Calculated properties

compound & symmetry & system & functional & remark & result \\
\hline
hollandite-type KCr$_4$O$_8$ & - & neutral O vacancy (V$_{\mathrm{O}}$) (site 1 of 2), cell size N$_{atoms}$ = 26 & GGA-PBEsol & - & DOS within ~0.4 eV of E$_F$ 0.351 states/eV per atom; spin polarization near the Fermi level 98.37 %; net μ$_{spin}$ per cell 20 Bohr magnetons; maximum spin magnetic moment on a single atom 2.189 Bohr magnetons \\
tetragonal Ru$_3$CuAl$_4$ & #123 & neutral Ru vacancy (V$_{\mathrm{Ru}}$) (site 1 of 3), cell size N$_{atoms}$ = 32 & r²SCAN & - & DOS within ~0.4 eV of E$_F$ 0.395 states/eV per atom \\
tetragonal Pt$_2$CuAl$_3$ & #115 & - & HSE & - & DOS within ~0.4 eV of E$_F$ 0.319 states/eV per atom \\
CrMnFeGa & F-43m & - & optB86b-vdW & - & DOS within ~0.4 eV of E$_F$ 0.986 states/eV per atom \\
monoclinic CaY$_2$HfP$_4$ & #10 & neutral Ca vacancy (V$_{\mathrm{Ca}}$), cell size N$_{atoms}$ = 32 & MVS & - & DOS within ~0.4 eV of E$_F$ 0.261 states/eV per atom \\
trigonal Sc$_3$RuCo$_2$Ga$_3$ & #157 & neutral Ga on the Co site (Ga$_{\mathrm{Co}}$), cell size N$_{atoms}$ = 27 & HISS & doubtful: the run may have ended in a false, metastable or unconverged electronic or spin state & DOS within ~0.4 eV of E$_F$ 0.415 states/eV per atom; spin polarization near the Fermi level -7.61 %; net μ$_{spin}$ per cell 5.15 Bohr magnetons; maximum spin magnetic moment on a single atom 1.913 Bohr magnetons \\
rhombohedral SrNiSi$_2$ & #166 & Sb dopant on a Si site (Sb$_{\mathrm{Si}}$), 1 out of 16 & AM05 & - & DOS within ~0.4 eV of E$_F$ 0.345 states/eV per atom \\
monoclinic Ba$_4$In$_4$AsP$_3$ & #6 & - & GGA-PBEsol & - & DOS within ~0.4 eV of E$_F$ 0.214 states/eV per atom; excess enthalpy over a mechanical mixture of Pnma BaInP and Pnma BaInAs 1.358 meV/atom \\
monoclinic TlFeS$_2$ & #12 & - & r²SCAN & not the ground state; doubtful: the cells may be in different spin or electronic states, so their differences needn't come from the stated change & DOS within ~0.4 eV of E$_F$ 0.687 states/eV per atom \\
Ti2NbSi2 & P4/mbm & Sc substituting for Ti, 1 in 12 & HSE & - & DOS within ~0.4 eV of E$_F$ 0.410 states/eV per atom \\
orthorhombic ScSe$_5$ & #63 & - & optB88-vdW & doubtful & DOS within ~0.4 eV of E$_F$ 0.408 states/eV per atom \\
Sc4IrCo2 & R-3m & Al substituting for Co, 1 in 8 & LDA & - & DOS within ~0.4 eV of E$_F$ 0.616 states/eV per atom \\
δ-AuSn & P63/mmc & - & vdW-DF3-opt2 & - & DOS within ~0.4 eV of E$_F$ 0.344 states/eV per atom \\
tetragonal La$_2$Cu$_4$Ge$_3$As & #99 & Zn dopant on a Ge site (Zn$_{\mathrm{Ge}}$) (site 1 of 3), 1 out of 9 & HSE & - & DOS within ~0.4 eV of E$_F$ 0.226 states/eV per atom \\
hexagonal Hf$_5$TiN$_6$ & #187 & - & r²SCAN & - & DOS within ~0.4 eV of E$_F$ 0.243 states/eV per atom \\
Ti3Pd & Pm-3n & Ag substituting for Pd, 1 in 8 & optPBE-vdW & - & DOS within ~0.4 eV of E$_F$ 1.384 states/eV per atom \\
monoclinic Ti$_5$NbNi$_6$Ag$_3$ & #8 & dopants close together & LDA & - & DOS within ~0.4 eV of E$_F$ 0.897 states/eV per atom \\
Ge3Si7C2 & P3m1 & neutral Ge vacancy (next to 4 Si), 48-atom cell & SCAN & - & DOS within ~0.4 eV of E$_F$ 0.153 states/eV per atom \\
Hf4MnFe3 & P4/mmm & - & r²SCAN & - & DOS within ~0.4 eV of E$_F$ 0.441 states/eV per atom; spin polarization near the Fermi level -40.24 %; maximum spin magnetic moment on a single atom 0.715 Bohr magnetons \\
cubic ordered Zr$_3$In$_{0.5}$Al$_{0.5}$ & #200 & Ge dopant on an Al site (Ge$_{\mathrm{Al}}$), 1 out of 4 & r²SCAN & - & DOS within ~0.4 eV of E$_F$ 1.079 states/eV per atom \\
tetragonal CuAl$_7$ & #123 & - & GGA-PBEsol & - & DOS within ~0.4 eV of E$_F$ 0.370 states/eV per atom \\
B2 VRu & Pm-3m & Pd substituting for V, 6.25% Pd & GGA-PBEsol & - & DOS within ~0.4 eV of E$_F$ 1.234 states/eV per atom \\
monoclinic NiCuS$_4$ & #15 & - & LDA & - & DOS within ~0.4 eV of E$_F$ 0.530 states/eV per atom \\
Zr2Zn3In3 & Pmmm & - & HISS & - & DOS within ~0.4 eV of E$_F$ 0.230 states/eV per atom \\
HfTa2Nb2C5 & R-3m & Ti substituting for Ta, 1 in 8 & r2SCAN+D3(BJ) & - & DOS within ~0.4 eV of E$_F$ 0.280 states/eV per atom \\
trigonal Co$_2$AgCu$_2$ & #156 & - & AM05 & - & DOS within ~0.4 eV of E$_F$ 0.750 states/eV per atom; spin polarization near the Fermi level -52.11 %; maximum spin magnetic moment on a single atom 1.621 Bohr magnetons \\
monoclinic Ti$_5$Ru$_8$Al$_3$ & #10 & Zn dopant on an Al site (Zn$_{\mathrm{Al}}$) (site 2 of 2), 1 out of 6 & r²SCAN & - & DOS within ~0.4 eV of E$_F$ 0.433 states/eV per atom \\
trigonal IrCoPbO$_6$ & #162 & - & GGA-PBEsol & - & DOS within ~0.4 eV of E$_F$ 0.685 states/eV per atom; spin polarization near the Fermi level -15.17 %; maximum spin magnetic moment on a single atom 0.467 Bohr magnetons \\
RuCoNiAl & I-4m2 & neutral Ni-on-Ru antisite, 32-atom cell & HSE & - & DOS within ~0.4 eV of E$_F$ 0.310 states/eV per atom; spin polarization near the Fermi level -20.39 %; net μ$_{spin}$ per cell 31.47 Bohr magnetons; maximum spin magnetic moment on a single atom 2.260 Bohr magnetons \\
cubic NbCo$_7$ & #225 & - & GGA-PBEsol & - & DOS within ~0.4 eV of E$_F$ 1.216 states/eV per atom; spin polarization near the Fermi level -37.36 %; maximum spin magnetic moment on a single atom 1.727 Bohr magnetons \\
orthorhombic TaSi$_3$C$_4$ & #38 & Nb dopant on a Ta site (Nb$_{\mathrm{Ta}}$), 1 out of 4 & r2SCAN+SOC & - & DOS within ~0.4 eV of E$_F$ 0.258 states/eV per atom \\
cubic Sc$_2$Ni$_6$B & #225 & - & r²SCAN & doubtful: the average over energy may be far from the value at the Fermi level itself, and can even change the other way & DOS within ~0.4 eV of E$_F$ 0.467 states/eV per atom \\